First-principles data

- Sc2Se3 (Pnma), +3% biaxial strain in the (001) plane: PBEsol total energy per atom referenced to zero strain 15.53 meV per atom, avg. in-plane stress (+ = tension) 3.876 GPa
- LaOsSi3 (I4mm), biaxially strained by -2% in the (001) plane: PET-OMat-S (machine-learned potential) total energy per atom referenced to zero strain 9.901 meV per atom, avg. in-plane stress (+ = tension) -4.386 GPa
- Ga2AlP2As (P3m1), biaxially strained by +1.2% in the (0001) plane: MS0 total energy per atom referenced to zero strain 1.922 meV per atom, avg. in-plane stress (+ = tension) 1.508 GPa
- tungsten dinitride (Fd-3m), biaxially strained by +3.6% in the (001) plane: PET-OMAD-S (machine-learned potential) total energy per atom referenced to zero strain 17.46 meV per atom, avg. in-plane stress (+ = tension) 3.079 GPa
- Ba2AgCu (R3m), biaxially strained by -2% in the (11-20) plane: MACE-MPA-0 (machine-learned potential) total energy per atom referenced to zero strain 2.747 meV per atom, avg. in-plane stress (+ = tension) -0.576 GPa
- SrCu2SiS4 (I-42m), biaxially strained by +3.6% in the (001) plane: SevenNet-0 (machine-learned potential) total energy per atom referenced to zero strain 11.22 meV per atom, avg. in-plane stress (+ = tension) 2.661 GPa
- Rh2O3(II)-type indium oxide, biaxially strained by +4.5% in the (001) plane: r2SCAN+D3(BJ)-ATM total energy per atom referenced to zero strain 43.94 meV per atom, avg. in-plane stress (+ = tension) 12.06 GPa
- O1-nickel dioxide, uniaxial [1-100] strain of +0.8%: rVV10 (remark: doubtful: it relaxed to a cell whose proportions differ from the given one's by over 8%) total energy per atom referenced to zero strain 0.520 meV per atom, axial stress under uniaxial loading (tensile positive) 2.293 GPa